Simulation summary

half-Heusler MgPtSn / the RPA on a second structure type (on r2SCAN's orbitals) / relative energy of the PbFCl-type form by the RPA 134 meV per atom
MgPtBi (F-43m) / the RPA on a second structure type (on r2SCAN's orbitals) / relative energy of the PbFCl-type form by the RPA 92 meV per atom
half-Heusler ZrCoSb / the RPA on a second structure type (on r2SCAN's orbitals) / relative energy of the PbFCl-type form by the RPA 271 meV per atom / absolute RPA energy difference from the PbFCl-type form 271 meV per atom
half-Heusler YPdSb / the RPA on a second structure type (on r2SCAN's orbitals) / relative energy of the PbFCl-type form by the RPA 116 meV per atom / absolute RPA energy difference from the PbFCl-type form 116 meV per atom
ZrIrBi (F-43m) / the RPA on a second structure type (on r2SCAN's orbitals) / relative energy of the PbFCl-type form by the RPA 238 meV per atom / absolute RPA energy difference from the PbFCl-type form 238 meV per atom
half-Heusler ZrPtSn / the RPA on a second structure type (on r2SCAN's orbitals) / relative energy of the PbFCl-type form by the RPA 338 meV per atom / absolute RPA energy difference from the PbFCl-type form 338 meV per atom
half-Heusler ZrCoBi / the RPA on a second structure type (on r2SCAN's orbitals) / relative energy of the PbFCl-type form by the RPA 309 meV per atom / absolute RPA energy difference from the PbFCl-type form 309 meV per atom